DFT results

When the gas-phase reaction MoCl5 + Si(OH)(OSiH3)3 → Mo(OH)Cl4 + SiCl(OSiH3)3 (second reactant: a molecular model of a lone silanol; surface modeled: silica) is calculated with ωB97M-V//ωB97X-D3(BJ) (remark: not checked against measurements), the Gibbs energy of reaction at 100 °C and 1 bar is -0.5 kJ/mol, the Gibbs energy of reaction at 200 °C and 1 bar is -0.4 kJ/mol, the Gibbs energy of reaction at 300 °C and 1 bar is -0.2 kJ/mol and the Gibbs energy of reaction at 400 °C and 1 bar is 0.0 kJ/mol.
When Ge$_{Ga}$ in ordered Ga$_{0.25}$Al$_{0.75}$P (P$\bar{4}$3m, cubic) (an ordered alloy) is calculated with r2SCAN meta-GGA (remark: this charge state isn't settled), the distance from the Ge atom to its nearest neighbour, P (charge 0) is 2.45 Å and the displacement of the Ge atom from the lattice site (charge 0) is 0.00 Å.
We ran r2SCAN on r2SCAN+rVV10 geometries on an N atom (in C2H8AlN2; bonded to H, N and Al; accepting 2 H bonds from N, donating an H bond to N) of the adsorbed product of the step N-AlEt2* + N2H4 → N-AlEt(NHNH2)* + C2H6 (earlier: AlEt3 monomer binds at N-H and loses Et as C2H6) on (10$\bar{1}$0) surface of AlN with one NH$_2$ group bound to each outermost aluminum atom and one hydrogen atom to each outermost nitrogen atom (coverage 1.08 per nm²) (remark: the product may have lower forms) and found that its Bader charge of N (ground state) is -1.17 e, its Bader charge of N (with the core hole, counting its charge) is -1.03 e and its adsorbate's gain of Bader electrons with the core hole (which overstates the charge transfer) is 0.19.
We ran DFT (PBEsol) on the band of the symmetric Ru-Mo stretch of Mo bonded to two Cl and four Ru (mixed with the symmetric Mo-Cl stretch of Cl bonded to Mo and Ru; one mode per cell) at the reacting site after the step MoCl3* → MoCl2* + Cl* (earlier: MoCl5 dissociates at its bond to Cl, then the fragment gives Cl to the face) on bare Ru(0001) (1.0 nm² cell) (remark: not checked against measurements; other bonds also changed, which the equation doesn't show; the product may have lower forms) and found that its infrared intensity (per cell, field normal to the surface) is 3.0 km/mol.
When the gas-phase ion-pair formation e⁻ + Y(NMe2)2(OH) → Y(NMe2)(OH)⁺ + NMe2⁻ + e⁻ is calculated with r2SCAN-D4//ωB97X-D3(BJ) (remark: not checked against measurements), the thermochemical threshold energy at 0 K is 8.14 eV.
We ran RPBE//rev-vdW-DF2 on the elementary step CH$_3$OH* → CH$_3$* + OH* on Ir(111) at an Cl precoverage of 7.8 nm⁻² (1.03 nm² cell) (remark: the layer rearranges into a higher form than its reference, and a lower one may exist; the search may have missed a lower arrangement of the layer; a lower path, on which other bonds change too, may exist; the reactant is unbound in this method, so this means little) and found that its activation barrier from the adsorbed reactant is 2.84 eV.
When the Zr_Si defect near the orthorhombic Hf$_{0.5}$Zr$_{0.5}$O$_2$(100)/amorphous SiO$_2$ interface (1.5 Å into the amorphous SiO2 from interface 1, at a site bonded to 4 O) is calculated with HSE06 hybrid DFT (remark: one site in one model; one charge is only metastable; this method missed its lab check), the vertical level above valence band of orthorhombic Hf0.5Zr0.5O2 (charge -2 to -1) is 4.51 eV, the relaxation energy after the vertical transition (charge -2 to -1) is 1.24 eV and the mass-weighted displacement ΔQ between the charge states (-1/-2) is 5.3 amu^½ Å.
When Sc on Si's site next to vanadium (V, which isn't a vacancy) on Si's site in 4H-SiC (P63mc) (4H polytype, charge -1, spin 1/2, on the quasi-cubic site of Si and the quasi-cubic site of Si, about C1 symmetry, nucleus: Si with 4 C at 1.82 to 1.89 Å, 3.14 Å from the atom with the most spin) is calculated with r2SCAN on HSE06 geometries, the net spin on the atom (in its Voronoi cell) is 0.012 electrons.